Calculated properties

- Ge$_{2}$CO$_{6}$ in C222: HSE06 calculated minimum vertical band gap 5.197 eV
- cubic Mn3Ga in Fm-3m, -1% biaxial strain in the (001) plane: PBE (remark: not the ground state; doubtful) density of states within about 0.2 eV of the Fermi energy 1.076 states/eV per atom, spin polarization ratio near the Fermi energy -23.69 %
- AuGaSTe in R3m: PBE+D3(BJ) density 6.896 g/cm³, mean NN distance 2.420 Å, lattice parameter a 4.207 Å
- YB$_{5}$C in P4mm: MACE-MPA-0 (machine-learned potential) wavenumber of the lowest-lying optical phonon at the Brillouin zone centre (negative if imaginary) 133.8 cm-1